Relaxed structures from a DFT study of these cases:
- the etch step (*Ge)(*GeF)(*Si)SiF + H(g) → (*Ge)(*GeF)SiHF + *Si• (H• breaking the Si-Si back bond) on Si0.5Ge0.5(100)-(2×1), with one F on each dimer atom
- the etch step H(g) → H (on the site's neighbour Si), with the surface's Si-Si parted (the first reaction of H• near the Si-Si back bond of (*Ge)(*GeF)(*Si)SiF) on Si0.5Ge0.5(100)-(2×1), with one F on each dimer atom

They can include metastable forms, forms that only their symmetry keeps from distorting, and reference structures, such as a clean host or a free molecule. Many lattices were held, and may come from another functional. Learned potentials proposed many of the starting structures, and made any amorphous part.

A slab (8 F, 28 Ge, 17 H and 28 Si atoms, net moment 1 μB), relaxed in r2SCAN+rVV10 with the first 32 atoms held:
81
Lattice="11.0667 0 0 0 11.0667 0 0 0 25" pbc="T T F"
H 3.598 0.842 6.015
H 9.121 0.841 6.005
H 4.704 1.916 6.021
H 10.257 1.954 6.036
H 0.807 3.582 6.037
H 6.372 3.599 6.016
H 1.93 4.685 6.029
H 7.483 4.721 6.046
H 9.133 6.326 6.044
H 3.584 6.371 6
H 4.724 7.489 6.036
H 10.237 7.505 6.044
H 0.831 9.102 6.049
H 6.342 9.119 6.042
H 1.928 10.234 6.016
H 7.467 10.225 6.018
Ge 2.767 0 6.959
Ge 8.3 0 6.959
Si 0 2.767 6.959
Ge 5.533 2.767 6.959
Ge 2.767 5.533 6.959
Si 8.3 5.533 6.959
Si 0 8.3 6.959
Si 5.533 8.3 6.959
Si 1.383 1.383 8.343
Ge 6.917 1.383 8.343
Si 4.15 4.15 8.343
Ge 9.683 4.15 8.343
Si 1.383 6.917 8.343
Si 6.917 6.917 8.343
Ge 4.15 9.683 8.343
Ge 9.683 9.683 8.343
Si 2.737 2.8 9.672
Si 0.041 5.519 9.708
Ge 5.527 5.538 9.725
Ge 2.745 8.286 9.746
Si 8.268 8.285 9.686
Si 5.541 11.065 9.72
Ge 0.004 0.04 9.771
Ge 8.333 2.739 9.789
Ge 4.124 1.4 11.037
Ge 9.656 6.891 11.035
Si 1.367 4.12 11.098
Si 6.93 4.161 11.063
Si 1.399 9.702 11.091
Ge 6.91 9.666 11.125
Si 9.715 1.399 11.228
Ge 4.148 6.921 11.217
Ge 5.555 2.817 12.436
Si 8.238 5.516 12.407
Ge 11.055 8.321 12.422
Si 2.767 11.062 12.408
Si 0.055 2.765 12.547
Ge 2.706 5.475 12.583
Si 5.541 8.331 12.591
Ge 8.34 11.035 12.603
Si 1.417 1.3 13.847
Ge 9.677 4.228 13.841
Si 6.942 6.884 13.819
Si 4.111 9.748 13.847
Ge 6.817 1.362 13.928
Si 9.772 9.657 13.947
Ge 4.19 4.127 13.97
Ge 1.314 6.942 13.964
Si 4.992 0.42 15.137
Ge 3.259 2.178 15.12
Si 10.531 6.037 15.146
Ge 8.794 7.784 15.067
Ge 2.255 8.884 15.088
Si 0.499 10.612 15.117
Si 5.569 5.61 15.231
Ge 8.358 2.718 15.294
F 9.632 1.476 15.514
F 4.588 6.641 15.972
H 6.357 4.864 16.25
F 5.392 0.021 16.63
F 10.833 5.597 16.651
F 8.26 8.156 16.696
F 0.287 10.902 16.668
F 2.798 2.577 16.762
F 2.657 8.591 16.764

A slab (8 F, 28 Ge, 17 H and 28 Si atoms, net moment 1 μB), relaxed in r2SCAN+rVV10 with the first 32 atoms held:
81
Lattice="11.0667 0 0 0 11.0667 0 0 0 25" pbc="T T F"
H 3.598 0.842 6.015
H 9.121 0.841 6.005
H 4.704 1.916 6.021
H 10.257 1.954 6.036
H 0.807 3.582 6.037
H 6.372 3.599 6.016
H 1.93 4.685 6.029
H 7.483 4.721 6.046
H 9.133 6.326 6.044
H 3.584 6.371 6
H 4.724 7.489 6.036
H 10.237 7.505 6.044
H 0.831 9.102 6.049
H 6.342 9.119 6.042
H 1.928 10.234 6.016
H 7.467 10.225 6.018
Ge 2.767 0 6.959
Ge 8.3 0 6.959
Si 0 2.767 6.959
Ge 5.533 2.767 6.959
Ge 2.767 5.533 6.959
Si 8.3 5.533 6.959
Si 0 8.3 6.959
Si 5.533 8.3 6.959
Si 1.383 1.383 8.343
Ge 6.917 1.383 8.343
Si 4.15 4.15 8.343
Ge 9.683 4.15 8.343
Si 1.383 6.917 8.343
Si 6.917 6.917 8.343
Ge 4.15 9.683 8.343
Ge 9.683 9.683 8.343
Si 2.724 2.81 9.666
Si 0.05 5.515 9.705
Ge 5.54 5.527 9.73
Ge 2.761 8.277 9.75
Si 8.257 8.3 9.688
Si 5.548 11.042 9.726
Ge 11.064 0.043 9.762
Ge 8.326 2.751 9.797
Ge 4.113 1.395 10.991
Ge 9.663 6.913 11.009
Si 1.365 4.125 11.122
Si 6.925 4.169 11.104
Si 1.398 9.703 11.064
Si 9.71 1.402 11.224
Ge 4.173 6.909 11.229
Ge 6.913 9.651 11.178
Si 2.74 0.019 12.363
Ge 5.525 2.764 12.411
Si 8.335 5.499 12.376
Ge 0 8.331 12.397
Si 0.036 2.763 12.559
Ge 2.727 5.481 12.603
Ge 8.341 11.06 12.628
Si 5.531 8.306 12.653
Si 1.411 1.3 13.827
Si 4.083 9.791 13.784
Ge 9.67 4.211 13.89
Ge 1.305 6.949 13.948
Si 9.769 9.634 13.921
Ge 6.833 1.392 13.966
Ge 4.203 4.1 13.974
Si 6.565 7.248 14.537
Si 4.989 0.416 15.126
Ge 3.252 2.161 15.115
Ge 7.754 3.332 15.122
Ge 8.834 7.797 15.15
Ge 2.266 8.893 15.061
Si 0.485 10.608 15.093
Si 6 5.057 15.232
Si 10.538 6.033 15.156
H 5.874 8.005 15.643
F 0.14 11.043 16.587
F 5.343 11.015 16.608
F 2.743 2.535 16.745
F 10.894 5.64 16.658
F 2.795 8.517 16.686
F 8.207 2.944 16.766
F 5.602 5.17 16.777
F 8.691 8.301 16.826

A slab (8 F, 28 Ge, 17 H and 28 Si atoms, net moment 1 μB), relaxed in r2SCAN+rVV10 with the first 32 atoms held:
81
Lattice="11.0667 0 0 0 11.0667 0 0 0 25" pbc="T T F"
H 3.598 0.842 6.015
H 9.121 0.841 6.005
H 4.704 1.916 6.021
H 10.257 1.954 6.036
H 0.807 3.582 6.037
H 6.372 3.599 6.016
H 1.93 4.685 6.029
H 7.483 4.721 6.046
H 9.133 6.326 6.044
H 3.584 6.371 6
H 4.724 7.489 6.036
H 10.237 7.505 6.044
H 0.831 9.102 6.049
H 6.342 9.119 6.042
H 1.928 10.234 6.016
H 7.467 10.225 6.018
Ge 2.767 0 6.959
Ge 8.3 0 6.959
Si 0 2.767 6.959
Ge 5.533 2.767 6.959
Ge 2.767 5.533 6.959
Si 8.3 5.533 6.959
Si 0 8.3 6.959
Si 5.533 8.3 6.959
Si 1.383 1.383 8.343
Ge 6.917 1.383 8.343
Si 4.15 4.15 8.343
Ge 9.683 4.15 8.343
Si 1.383 6.917 8.343
Si 6.917 6.917 8.343
Ge 4.15 9.683 8.343
Ge 9.683 9.683 8.343
Si 2.729 2.806 9.678
Si 0.065 5.51 9.713
Ge 5.535 5.527 9.729
Ge 2.747 8.279 9.742
Si 8.262 8.295 9.685
Si 5.539 11.062 9.72
Ge 0 0.041 9.768
Ge 8.324 2.743 9.786
Ge 4.117 1.4 11.021
Ge 9.669 6.898 10.999
Si 1.389 4.126 11.146
Si 6.925 4.149 11.078
Si 1.394 9.692 11.076
Ge 6.913 9.674 11.142
Si 9.707 1.401 11.22
Ge 4.156 6.92 11.213
Ge 5.543 2.78 12.44
Si 8.262 5.532 12.372
Ge 11.053 8.314 12.409
Si 2.759 11.05 12.38
Si 0.026 2.767 12.557
Ge 2.76 5.492 12.645
Si 5.527 8.323 12.604
Ge 8.335 11.052 12.621
Si 1.404 1.287 13.806
Si 6.976 6.889 13.766
Si 4.104 9.764 13.841
Ge 9.645 4.231 13.855
Si 9.757 9.633 13.933
Ge 6.843 1.378 13.974
Ge 4.268 4.129 14.037
Ge 1.3 6.945 13.968
Si 4.989 0.428 15.149
Ge 3.232 2.159 15.093
Ge 8.777 7.756 15.084
Ge 2.248 8.889 15.087
Si 0.479 10.615 15.099
Ge 7.853 3.244 15.184
Si 10.523 6.026 15.162
Si 5.878 4.541 15.803
H 6.017 5.886 16.407
F 0.133 11.044 16.595
F 5.345 11.049 16.637
F 2.626 2.515 16.693
F 8.561 2.674 16.683
F 10.849 5.604 16.663
F 8.26 8.178 16.702
F 2.726 8.504 16.728
F 5.331 3.566 16.961
